Calculated properties

According to hybrid DFT (HSE06), Ta5Sn [Cmmm] has a bulk modulus K of 197 GPa.
According to DFT (PBEsol), As3 Cd2 Ge2 P1 [C2] has a bulk modulus K of 63 GPa.
At the DFT (PBEsol) level, Cu1 P3 Pb2 [Imm2] shows a bulk modulus K of 64 GPa.
At the PET-OMAD-S (machine-learned potential) level, Cl6 K1 Mg1 Rh1 [P312] shows a bulk modulus K of 22 GPa.
According to DFT (PBEsol), TiTaHfRu3 [P3m1] has a bulk modulus K of 239 GPa.
At the DFT (PBEsol) level, B1 La1 Rh2 Zn2 [P4/mmm] shows a bulk modulus K of 140 GPa.
According to PBEsol+D3(BJ)-ATM, Cs1 Rb1 Te1 [P4/nmm] has a bulk modulus K of 14 GPa.
According to hybrid DFT (HSE06), Na2 S3 Se1 Si1 Sr1 [Cm] has a bulk modulus K of 25 GPa.
At the DFT (PBEsol) level, Ag1 Hg2 Mg2 Zn1 [C2/m] shows a bulk modulus K of 70 GPa.
At the DFT (PBEsol) level, SrBe2PAs [I4mm] shows a bulk modulus K of 71 GPa.
At the MACE-MPA-0 (machine-learned potential) level, As1 Li1 Ru1 [P$\bar{6}$2m] shows a bulk modulus K of 100 GPa.
At the DFT (r2SCAN) level, yttrium oxytelluride (Y$_2$O$_2$Te) [I4/mmm] shows a bulk modulus K of 86 GPa.
At the DFT (PBEsol) level, Al1 Mo1 Sb1 [I4mm] shows a bulk modulus K of 156 GPa.
According to PET-MAD-S 1.6 (machine-learned potential), Mo1 Ru5 Si4 [P4/mmm] has a bulk modulus K of 235 GPa.
At the MACE-MPA-0 (machine-learned potential) level, PbGe3O8 [R-3] shows a bulk modulus K of 183 GPa.
At the DFT (PBEsol) level, As1 Br1 Mg1 Se2 [C2/m] shows a bulk modulus K of 29 GPa.